Q: What does r²SCAN+U give for B2CrGaO6(01-12) (R-3) (terminated by a half layer of O, with a half layer of B2O2, a half layer of O and GaCr beneath, from the bulk band edges)?
A: The EA is 4.62 eV.

Task: estimate the HSE06 result for S vacancy in 6H-ZnS (P63mc) (site 2b at 1/3 2/3 0.29).
Answer: transition level ε(2+/0) measured from the VBM 1.60 eV, transition level ε(2+/0) measured down from the CBM 1.79 eV, acceptor ionization energy (0/-) 3.08 eV, transition level ε(0/-) measured down from the CBM 0.31 eV, transition level ε(-/2-) measured from the VBM 3.16 eV and transition level ε(-/2-) measured down from the CBM 0.24 eV

Q: What does HSE06 give for a (0 0 1) slab of In2AlP3 (indium aluminum phosphide) (I-4m2) (terminated by a half layer of In, with P and In beneath, from the bulk band edges)?
A: The IP is 4.70 eV.

Q: What does r²SCAN with HSE06 band edges give for the Ru vacancy in cubic RuTe2 (remark: further charges may be stable)?
A: The ZPL energy for hole capture by the +1 charge state is 0.48 eV, the reorganization energy for hole capture by the q = +1 defect is 0.12 eV, the average phonon energy for hole capture in charge state +1 is 18 meV, the S (Huang–Rhys, lower bound) for h⁺ capture at q = +1 is 6.5, the classical barrier height E_b for nonradiative h⁺ capture at q = +1 is 0.27 eV and the emission maximum assuming radiative hole capture by a center of charge +1 is 0.36 eV.

Task: estimate the r²SCAN result for Mg on Si's site next to O on C's site in 4H-SiC (P63mc).
Answer: transition level ε(+/0) measured from the VBM 0.05 eV and acceptor ionization energy (0/-) 2.56 eV

Q: What does r²SCAN+rVV10 with HSE06 band edges give for Mg on Al's site in Sr3Al2As4 (C2/c) (in the growth that favours it most) (remark: further charges may be stable)?
A: The energy of defect formation with the Fermi level at the gap centre is -0.02 eV.

Q: What does r²SCAN give for a (0 0 1) slab of NdFe2Si2 (neodymium iron silicide) (I4/mmm) (terminated by a half layer of Nd, with Si beneath) (remark: 4f moments left out)?
A: The local moment on the iron atoms nearest the surface is 2.64 μ_B.

Q: What does HSE06 give for Ti(i) diffusion in diamond-cubic Si (q = 0, unpaired electrons: 2)?
A: The migration energy E_m for 3D transport is 1.80 eV.

Q: What does HSE06 give for the N vacancy in N10Si7Sr (Pc) (site 2a at 0.63 0.13 0.3) (remark: further charges may be stable)?
A: The transition level ε(-/2-) measured from the VBM is 4.48 eV, the transition level ε(-/2-) measured down from the CBM is 0.84 eV, the transition level ε(2-/3-) measured from the VBM is 4.78 eV and the transition level ε(2-/3-) measured down from the CBM is 0.55 eV.

Q: What does HSE06 give for the O vacancy in SrZnO2 (strontium zinc oxide) (Pnma) (site 4c at 0.05 0.25 0.74) (remark: further charges may be stable)?
A: The ZPL energy for hole capture by the +1 charge state is 2.28 eV, the reorganization energy for hole capture by the q = +1 defect is 1.20 eV, the average phonon energy for hole capture in charge state +1 is 42 meV, the S (Huang–Rhys, lower bound) for h⁺ capture at q = +1 is 28.4, the classical barrier height E_b for nonradiative h⁺ capture at q = +1 is 0.24 eV and the emission maximum assuming radiative hole capture by a center of charge +1 is 1.08 eV.

Q: What does r²SCAN with HSE06 band edges give for vanadium-site Si in tetragonal LaO4V (I41/amd) (remark: further charges may be stable)?
A: The acceptor ionization energy (0/-) is 1.59 eV and the transition level ε(0/-) measured down from the CBM is 2.99 eV.

Task: estimate the r²SCAN result for a (10-11) slab of RbYO2 (rubidium yttrium oxide) (R-3m) (terminated by a half layer of Rb, with O beneath, from the bulk band edges).
Answer: IP 3.11 eV

Q: What does HSE06 give for C30H28Co2N6O10(0 0 1) (P-1) (N-terminated, with 2 H beneath, from the bulk band edges)?
A: The EA is 3.02 eV.

Task: estimate the PBE0 result for Zr-site Y adjacent to Zr-site Y in zircon (O4SiZr).
Answer: pairing energy (Y(Zr)^{0} + Y(Zr)^{0} ⇌ (Y(Zr)-Y(Zr))^{0}, positive if bound) 0.37 eV, pairing energy (Y(Zr)^{-} + Y(Zr)^{0} ⇌ (Y(Zr)-Y(Zr))^{-}, positive if bound) 0.14 eV and pairing energy (Y(Zr)^{-} + Y(Zr)^{-} ⇌ (Y(Zr)-Y(Zr))^{2-}, positive if bound) -0.33 eV

Task: estimate the r²SCAN with HSE06 band edges result for S-site F in La4O7S3Si2 (I41/amd) (site 4a at 0 0.75 0.12, in the growth that favours it most) (remark: further charges may be stable).
Answer: energy of defect formation with the Fermi level at the gap centre -0.34 eV

Q: What does HSE06 give for La on Hg's site in Cu2HgSiTe3S (Cm)?
A: The transition level ε(+/0) measured from the VBM is 0.78 eV and the donor ionization energy (+/0) is 0.01 eV.

Q: What does r²SCAN give for a (0 2 1) slab of Co6GaAl5 intermetallic (Cmmm) (terminated by a half layer of Co, with Ga beneath and, on the other side, terminated by a half layer of Co, with Al, Co, Al, Co, Al, Co, Al, Co and Al beneath)?
A: The mean specific surface energy is 2.60 J m-2 and the mean direction-averaged surface stress (tensile positive) is 1.9 N/m.

Task: estimate the r²SCAN+rVV10 result for S2SeZr(0 0 1) (P21/m) (terminated by 2 S, with Zr beneath, from the bulk band edges).
Answer: EA 4.72 eV

Q: What does r²SCAN with HSE06 band edges give for O-site S in orthorhombic As2O5 (site 4a at 0.21 0.22 0.25)?
A: The transition level ε(+/0) measured from the VBM is 1.32 eV and the donor ionization energy (+/0) is 2.44 eV.

Q: What does r²SCAN give for a (10-14) slab of NaTmS2 (sodium thulium sulfide) (R-3m) (S-terminated, with NaTm beneath) (remark: 4f levels left out)?
A: The mean in-plane tensile surface stress is 0.8 N/m.

Q: What does r²SCAN+rVV10 with HSE06 band edges give for P-site C in CuIn3P2Te2 (P-4m2)?
A: The acceptor ionization energy (0/-) is 0.04 eV and the transition level ε(0/-) measured down from the CBM is 0.76 eV.

Task: estimate the r²SCAN with HSE06 band edges result for F-site S in FO3TaZn (P-1) (remark: further charges may be stable).
Answer: zero-phonon line (ZPL) for electron capture at q = 0 3.26 eV, Franck-Condon shift d_FC for capture of an electron by a center of charge 0 1.12 eV, mean phonon energy E_ph for capture of an electron by the 0 charge state 45 meV, lower-bound estimate of the Huang–Rhys parameter S for electron trapping in charge state 0 25.1, configuration-coordinate crossing-point barrier for electron capture by the 0 charge state 1.02 eV and peak photon energy emitted if electron capture by the 0 charge state is radiative 2.14 eV

Task: estimate the r²SCAN result for the (010) surface of Zr3GaN (Cmcm) (ending in half a plane of Ga over 2 Zr).
Answer: E_surf 2.13 J m-2

Q: What does r²SCAN give for the (001) surface of Y2OS2 (P21/c) (ending in S over S and O)?
A: The E_surf is 0.87 J m-2.

Q: What does r²SCAN give for a (1 1 1) slab of Ni3Cu intermetallic (Pm-3m) (Ni3Cu-terminated, with Ni3Cu beneath)?
A: The work function is 4.95 eV.

Q: What does HSE06 give for a (1 1 0) slab of BaNb8O14 (barium niobium oxide) (Pbam) (Ba2O2-terminated, with Nb beneath, from the bulk band edges)?
A: The IP is 3.21 eV.

Q: What does r²SCAN with HSE06 band edges give for B-site Be in BCa3O3Sb (P63/mmc) (remark: further charges may be stable)?
A: The spectral width of the emission at T = 300 K (e⁻ capture, initial q = 0) is 0.35 eV.

Task: estimate the r²SCAN result for AsCaO3(1 0 -1) (P-1) (As-terminated, with O beneath).
Answer: mean in-plane tensile surface stress 0.3 N/m

Q: What does HSE06 give for the O vacancy in α-B3NdO6 (site 8f at 0.11 0.11 0.71) (remark: 4f levels left out)?
A: The transition level ε(2+/0) measured from the VBM is 3.81 eV, the transition level ε(2+/0) measured down from the CBM is 3.57 eV, the acceptor ionization energy (0/-) is 6.20 eV, the transition level ε(0/-) measured down from the CBM is 1.18 eV, the transition level ε(-/2-) measured from the VBM is 6.26 eV and the transition level ε(-/2-) measured down from the CBM is 1.12 eV.

Task: estimate the r²SCAN result for a (1 0 0) slab of BaCaSi (barium calcium silicide) (Pnma) (Ba-terminated, with Ca beneath, from the bulk band edges).
Answer: IP 1.96 eV

Task: estimate the r²SCAN with HSE06 band edges result for Al vacancy in AgCd2AlS4 (I-42m) (remark: further charges may be stable).
Answer: number of unpaired electrons (q = -3) 0.00

Task: estimate the r²SCAN result for the (111) surface of alpha-NaNH2 (Fddd) (ending in H over H and N).
Answer: outward displacement of the outermost H atoms relative to the slab centre 0.05 Å